Computed values

* Tm₂In₃ (space group P4/m, tetragonal): r2SCAN, quasi-harmonic to first order r²SCAN orientation-averaged coefficient of linear thermal expansion at 300 K 16.7 10⁻⁶/K, linear thermal expansivity α averaged from 300 K to 1000 K using the r2SCAN meta-GGA 16.9 10⁻⁶/K, average Grüneisen parameter at 300 K (r2SCAN) 1.86, constant-volume thermal pressure coefficient at 300 K from the r2SCAN functional 3.08 MPa/K
* GdGaSn₂ (space group P4/mmm, tetragonal): r2SCAN, quasi-harmonic to first order r²SCAN orientation-averaged coefficient of linear thermal expansion at 300 K 18.2 10⁻⁶/K, average Grüneisen parameter at 300 K (r2SCAN) 2.03, constant-volume thermal pressure coefficient at 300 K from the r2SCAN functional 3.47 MPa/K
* K₂Al₂O(OH)₆ (space group Aea2, orthorhombic): r2SCAN, quasi-harmonic to first order r²SCAN orientation-averaged coefficient of linear thermal expansion at 300 K 27.0 10⁻⁶/K, average Grüneisen parameter at 300 K (r2SCAN) 1.18, constant-volume thermal pressure coefficient at 300 K from the r2SCAN functional 2.52 MPa/K
* HgPt3O6 (space group Cmmm): r2SCAN, quasi-harmonic to first order r²SCAN orientation-averaged coefficient of linear thermal expansion at 300 K 5.0 10⁻⁶/K, linear thermal expansivity α averaged from 300 K to 1000 K using the r2SCAN meta-GGA 6.3 10⁻⁶/K, average Grüneisen parameter at 300 K (r2SCAN) 1.21, constant-volume thermal pressure coefficient at 300 K from the r2SCAN functional 3.13 MPa/K
* TiFe (space group Pm3̄m, cubic): r2SCAN, quasi-harmonic to first order r²SCAN orientation-averaged coefficient of linear thermal expansion at 300 K 6.6 10⁻⁶/K, linear thermal expansivity α averaged from 300 K to 1000 K using the r2SCAN meta-GGA 7.1 10⁻⁶/K, average Grüneisen parameter at 300 K (r2SCAN) 1.38, constant-volume thermal pressure coefficient at 300 K from the r2SCAN functional 3.99 MPa/K
* La₂NiSnO₆ (space group P2₁/c, monoclinic): r2SCAN, quasi-harmonic to first order r²SCAN orientation-averaged coefficient of linear thermal expansion at 300 K 7.8 10⁻⁶/K, linear thermal expansivity α averaged from 300 K to 1000 K using the r2SCAN meta-GGA 9.0 10⁻⁶/K, average Grüneisen parameter at 300 K (r2SCAN) 1.37, constant-volume thermal pressure coefficient at 300 K from the r2SCAN functional 3.60 MPa/K
* Mg₂GeO₄ (space group Fd3̄m, cubic): r2SCAN, quasi-harmonic to first order r²SCAN orientation-averaged coefficient of linear thermal expansion at 300 K 6.8 10⁻⁶/K, linear thermal expansivity α averaged from 300 K to 1000 K using the r2SCAN meta-GGA 8.8 10⁻⁶/K, average Grüneisen parameter at 300 K (r2SCAN) 1.20, constant-volume thermal pressure coefficient at 300 K from the r2SCAN functional 3.49 MPa/K
* SrMg₂Bi₂ (space group P3̄m1, trigonal): r2SCAN+rVV10, quasi-harmonic to first order r²SCAN orientation-averaged coefficient of linear thermal expansion at 300 K 14.0 10⁻⁶/K, linear thermal expansivity α averaged from 300 K to 1000 K using the r2SCAN meta-GGA 14.5 10⁻⁶/K, average Grüneisen parameter at 300 K (r2SCAN) 1.27, constant-volume thermal pressure coefficient at 300 K from the r2SCAN functional 1.58 MPa/K
* In2SbP (space group I-42d): r2SCAN, quasi-harmonic to first order r²SCAN orientation-averaged coefficient of linear thermal expansion at 300 K 5.6 10⁻⁶/K, linear thermal expansivity α averaged from 300 K to 1000 K using the r2SCAN meta-GGA 6.1 10⁻⁶/K, average Grüneisen parameter at 300 K (r2SCAN) 0.70, constant-volume thermal pressure coefficient at 300 K from the r2SCAN functional 0.91 MPa/K
* calcium ferrite-type CaAl₂O₄: r2SCAN, quasi-harmonic to first order r²SCAN orientation-averaged coefficient of linear thermal expansion at 300 K 8.1 10⁻⁶/K, linear thermal expansivity α averaged from 300 K to 1000 K using the r2SCAN meta-GGA 10.1 10⁻⁶/K, average Grüneisen parameter at 300 K (r2SCAN) 1.58, constant-volume thermal pressure coefficient at 300 K from the r2SCAN functional 4.82 MPa/K, αa (300 K, r2SCAN) 10.1 10⁻⁶/K, linear thermal expansion coefficient along the b axis at 300 K (r2SCAN) 6.8 10⁻⁶/K [observed: CaAl2O4 (P21/c): linear thermal expansion coefficient 6.8 10⁻⁶/K (273 to 1473 K), linear thermal expansion coefficient 6.5 10⁻⁶/K (273 to 1073 K)]
* ZnCN₂ (space group I4̄2d, tetragonal): r2SCAN, quasi-harmonic to first order r²SCAN orientation-averaged coefficient of linear thermal expansion at 300 K 1.0 10⁻⁶/K, linear thermal expansivity α averaged from 300 K to 1000 K using the r2SCAN meta-GGA 2.0 10⁻⁶/K, average Grüneisen parameter at 300 K (r2SCAN) 0.08, constant-volume thermal pressure coefficient at 300 K from the r2SCAN functional 0.17 MPa/K, αa (300 K, r2SCAN) 4.3 10⁻⁶/K, linear thermal expansion coefficient along the b axis at 300 K (r2SCAN) 4.3 10⁻⁶/K
* CaNi4B (space group P6/mmm): r2SCAN, quasi-harmonic to first order r²SCAN orientation-averaged coefficient of linear thermal expansion at 300 K 11.3 10⁻⁶/K, linear thermal expansivity α averaged from 300 K to 1000 K using the r2SCAN meta-GGA 12.4 10⁻⁶/K, average Grüneisen parameter at 300 K (r2SCAN) 1.63, constant-volume thermal pressure coefficient at 300 K from the r2SCAN functional 4.90 MPa/K
* B1 YSb: r2SCAN, quasi-harmonic to first order r²SCAN orientation-averaged coefficient of linear thermal expansion at 300 K 10.1 10⁻⁶/K, linear thermal expansivity α averaged from 300 K to 1000 K using the r2SCAN meta-GGA 10.3 10⁻⁶/K, average Grüneisen parameter at 300 K (r2SCAN) 1.42, constant-volume thermal pressure coefficient at 300 K from the r2SCAN functional 1.90 MPa/K
* CdAsP (space group I2₁2₁2₁, orthorhombic): r2SCAN, quasi-harmonic to first order r²SCAN orientation-averaged coefficient of linear thermal expansion at 300 K 8.5 10⁻⁶/K, linear thermal expansivity α averaged from 300 K to 1000 K using the r2SCAN meta-GGA 9.1 10⁻⁶/K, average Grüneisen parameter at 300 K (r2SCAN) 0.73, constant-volume thermal pressure coefficient at 300 K from the r2SCAN functional 1.16 MPa/K, αa (300 K, r2SCAN) 7.9 10⁻⁶/K, linear thermal expansion coefficient along the b axis at 300 K (r2SCAN) 3.6 10⁻⁶/K
* ReN₂ (space group P2₁/c, monoclinic): r2SCAN, quasi-harmonic to first order r²SCAN orientation-averaged coefficient of linear thermal expansion at 300 K 3.3 10⁻⁶/K, linear thermal expansivity α averaged from 300 K to 1000 K using the r2SCAN meta-GGA 4.6 10⁻⁶/K, average Grüneisen parameter at 300 K (r2SCAN) 1.37, constant-volume thermal pressure coefficient at 300 K from the r2SCAN functional 3.86 MPa/K
* CaCd₂As₂ (space group P3̄m1, trigonal): r2SCAN+rVV10, quasi-harmonic to first order r²SCAN orientation-averaged coefficient of linear thermal expansion at 300 K 14.3 10⁻⁶/K, linear thermal expansivity α averaged from 300 K to 1000 K using the r2SCAN meta-GGA 14.7 10⁻⁶/K, average Grüneisen parameter at 300 K (r2SCAN) 1.45, constant-volume thermal pressure coefficient at 300 K from the r2SCAN functional 2.43 MPa/K
* ilmenite-type CaSnO₃: r2SCAN, quasi-harmonic to first order r²SCAN orientation-averaged coefficient of linear thermal expansion at 300 K 6.8 10⁻⁶/K, linear thermal expansivity α averaged from 300 K to 1000 K using the r2SCAN meta-GGA 8.2 10⁻⁶/K, average Grüneisen parameter at 300 K (r2SCAN) 1.11, constant-volume thermal pressure coefficient at 300 K from the r2SCAN functional 2.68 MPa/K, αa (300 K, r2SCAN) 5.5 10⁻⁶/K, linear thermal expansion coefficient along the b axis at 300 K (r2SCAN) 5.5 10⁻⁶/K
* TiAsTe (space group Immm, orthorhombic): r2SCAN+rVV10, quasi-harmonic to first order r²SCAN orientation-averaged coefficient of linear thermal expansion at 300 K 12.6 10⁻⁶/K, linear thermal expansivity α averaged from 300 K to 1000 K using the r2SCAN meta-GGA 13.4 10⁻⁶/K, average Grüneisen parameter at 300 K (r2SCAN) 1.73, constant-volume thermal pressure coefficient at 300 K from the r2SCAN functional 3.35 MPa/K
* sillenite Bi₁₂TiO₂₀: r2SCAN, quasi-harmonic to first order r²SCAN orientation-averaged coefficient of linear thermal expansion at 300 K 17.2 10⁻⁶/K, linear thermal expansivity α averaged from 300 K to 1000 K using the r2SCAN meta-GGA 18.0 10⁻⁶/K, average Grüneisen parameter at 300 K (r2SCAN) 1.46, constant-volume thermal pressure coefficient at 300 K from the r2SCAN functional 3.12 MPa/K
* TiVGaC (space group P6₃mc, hexagonal): r2SCAN, quasi-harmonic to first order r²SCAN orientation-averaged coefficient of linear thermal expansion at 300 K 7.9 10⁻⁶/K, linear thermal expansivity α averaged from 300 K to 1000 K using the r2SCAN meta-GGA 9.3 10⁻⁶/K, average Grüneisen parameter at 300 K (r2SCAN) 1.49, constant-volume thermal pressure coefficient at 300 K from the r2SCAN functional 3.91 MPa/K, αa (300 K, r2SCAN) 9.2 10⁻⁶/K, linear thermal expansion coefficient along the b axis at 300 K (r2SCAN) 9.2 10⁻⁶/K
* OsB (space group P6̄m2, hexagonal): r2SCAN, quasi-harmonic to first order r²SCAN orientation-averaged coefficient of linear thermal expansion at 300 K 4.5 10⁻⁶/K, linear thermal expansivity α averaged from 300 K to 1000 K using the r2SCAN meta-GGA 5.6 10⁻⁶/K, average Grüneisen parameter at 300 K (r2SCAN) 1.65, constant-volume thermal pressure coefficient at 300 K from the r2SCAN functional 4.90 MPa/K
* Pd5PbAs (space group P4/mmm): r2SCAN, quasi-harmonic to first order r²SCAN orientation-averaged coefficient of linear thermal expansion at 300 K 14.1 10⁻⁶/K, linear thermal expansivity α averaged from 300 K to 1000 K using the r2SCAN meta-GGA 14.4 10⁻⁶/K, average Grüneisen parameter at 300 K (r2SCAN) 2.51, constant-volume thermal pressure coefficient at 300 K from the r2SCAN functional 6.04 MPa/K
* Ti3MoGa2 (space group P-3m1): r2SCAN, quasi-harmonic to first order r²SCAN orientation-averaged coefficient of linear thermal expansion at 300 K 8.3 10⁻⁶/K, linear thermal expansivity α averaged from 300 K to 1000 K using the r2SCAN meta-GGA 8.9 10⁻⁶/K, average Grüneisen parameter at 300 K (r2SCAN) 1.51, constant-volume thermal pressure coefficient at 300 K from the r2SCAN functional 3.73 MPa/K, αa (300 K, r2SCAN) 7.8 10⁻⁶/K, linear thermal expansion coefficient along the b axis at 300 K (r2SCAN) 7.8 10⁻⁶/K